First-principles data

| compound | space group | functional | result |
|---|---|---|---|
| Ag2InGa2 | #194 | r²SCAN | electric field gradient (EFG) V_zz at silver nuclei -5.98 ×10²¹ V/m²; Ag-site field-gradient asymmetry parameter 0.00; electric field gradient (EFG) V_zz at indium nuclei 8.27 ×10²¹ V/m²; In-site field-gradient asymmetry parameter 0.00; magnitude of the In quadrupole coupling constant 154 MHz; highest In NQR frequency 25.7 MHz |
| Sr3B2N4 | Immm | r²SCAN | electric field gradient (EFG) V_zz at boron nuclei -3.44 ×10²¹ V/m²; B-site field-gradient asymmetry parameter 0.02; magnitude of the B quadrupole coupling constant 3.38 MHz; highest B NQR frequency 1.69 MHz; electric field gradient (EFG) V_zz at nitrogen nuclei -1.87 ×10²¹ V/m²; N-site field-gradient asymmetry parameter 0.26 |
| FeCoRh | I4mm | r²SCAN | electric field gradient (EFG) V_zz at rhodium nuclei 2.21 ×10²¹ V/m²; Rh-site field-gradient asymmetry parameter 0.00 |
| AuGeTe | #29 | r²SCAN | electric field gradient (EFG) V_zz at germanium nuclei 4.04 ×10²¹ V/m²; Ge-site field-gradient asymmetry parameter 0.30; magnitude of the Ge quadrupole coupling constant 19.1 MHz; highest Ge NQR frequency 3.16 MHz; electric field gradient (EFG) V_zz at tellurium nuclei -6.60 ×10²¹ V/m²; Te-site field-gradient asymmetry parameter 0.64 |
| NbV3C2 | Imma | r²SCAN | electric field gradient (EFG) V_zz at niobium nuclei 11.3 ×10²¹ V/m²; Nb-site field-gradient asymmetry parameter 0.94; magnitude of the Nb quadrupole coupling constant 87.7 MHz; highest Nb NQR frequency 13.5 MHz |
| NaNd3GeS7 | #173 | r²SCAN | electric field gradient (EFG) V_zz at sodium nuclei 0.41 ×10²¹ V/m²; Na-site field-gradient asymmetry parameter 0.00; magnitude of the Na quadrupole coupling constant 1.02 MHz; highest Na NQR frequency 0.511 MHz; electric field gradient (EFG) V_zz at germanium nuclei -2.51 ×10²¹ V/m²; Ge-site field-gradient asymmetry parameter 0.00 |
| YPd4In8 | I4/mmm | r²SCAN | electric field gradient (EFG) V_zz at yttrium nuclei 3.32 ×10²¹ V/m²; Y-site field-gradient asymmetry parameter 0.00; electric field gradient (EFG) V_zz at palladium nuclei -4.27 ×10²¹ V/m²; Pd-site field-gradient asymmetry parameter 0.28; magnitude of the Pd quadrupole coupling constant 68.2 MHz; highest Pd NQR frequency 20.1 MHz |
| LaPtGa6 | #123 | r²SCAN | electric field gradient (EFG) V_zz at lanthanum nuclei 5.16 ×10²¹ V/m²; La-site field-gradient asymmetry parameter 0.00; magnitude of the La quadrupole coupling constant 25.7 MHz; highest La NQR frequency 5.51 MHz |
| Ba4SrCa2 | #166 | r²SCAN | electric field gradient (EFG) V_zz at strontium nuclei -2.83 ×10²¹ V/m²; Sr-site field-gradient asymmetry parameter 0.00; magnitude of the Sr quadrupole coupling constant 20.9 MHz; highest Sr NQR frequency 3.48 MHz; electric field gradient (EFG) V_zz at calcium nuclei 0.89 ×10²¹ V/m²; Ca-site field-gradient asymmetry parameter 0.00 |
| ScNiB4 | #55 | r²SCAN | electric field gradient (EFG) V_zz at scandium nuclei 0.48 ×10²¹ V/m²; Sc-site field-gradient asymmetry parameter 0.70; magnitude of the Sc quadrupole coupling constant 2.54 MHz; highest Sc NQR frequency 0.516 MHz; electric field gradient (EFG) V_zz at nickel nuclei 3.66 ×10²¹ V/m²; Ni-site field-gradient asymmetry parameter 0.31 |
| Sr2RhAg | #38 | r²SCAN | electric field gradient (EFG) V_zz at rhodium nuclei 2.21 ×10²¹ V/m²; Rh-site field-gradient asymmetry parameter 0.40; electric field gradient (EFG) V_zz at silver nuclei 9.68 ×10²¹ V/m²; Ag-site field-gradient asymmetry parameter 0.89 |
| Ni5ZnB2 | #71 | r²SCAN | electric field gradient (EFG) V_zz at zinc nuclei 3.72 ×10²¹ V/m²; Zn-site field-gradient asymmetry parameter 0.96; magnitude of the Zn quadrupole coupling constant 11.0 MHz; highest Zn NQR frequency 2.92 MHz; electric field gradient (EFG) V_zz at boron nuclei -0.30 ×10²¹ V/m²; B-site field-gradient asymmetry parameter 0.33 |
| MnSbSe2 | #11 | r2SCAN+rVV10 | electric field gradient (EFG) V_zz at manganese nuclei 1.42 ×10²¹ V/m²; Mn-site field-gradient asymmetry parameter 0.92; magnitude of the Mn quadrupole coupling constant 11.3 MHz; highest Mn NQR frequency 3.04 MHz; electric field gradient (EFG) V_zz at antimony nuclei 26.0 ×10²¹ V/m²; Sb-site field-gradient asymmetry parameter 0.30 |
| RbNa2BiF6 | #146 | r²SCAN | electric field gradient (EFG) V_zz at rubidium nuclei 3.10 ×10²¹ V/m²; Rb-site field-gradient asymmetry parameter 0.00; magnitude of the Rb quadrupole coupling constant 10.0 MHz; highest Rb NQR frequency 5.00 MHz; electric field gradient (EFG) V_zz at bismuth nuclei -18.4 ×10²¹ V/m²; Bi-site field-gradient asymmetry parameter 0.00 |
| Rb2AgSc3F12 | #166 | r²SCAN | electric field gradient (EFG) V_zz at scandium nuclei -4.55 ×10²¹ V/m²; Sc-site field-gradient asymmetry parameter 0.37; magnitude of the Sc quadrupole coupling constant 24.2 MHz; highest Sc NQR frequency 5.12 MHz |
| UCrC2 | Pnma | r²SCAN | electric field gradient (EFG) V_zz at chromium nuclei 2.48 ×10²¹ V/m²; Cr-site field-gradient asymmetry parameter 0.90; magnitude of the Cr quadrupole coupling constant 8.99 MHz; highest Cr NQR frequency 5.07 MHz |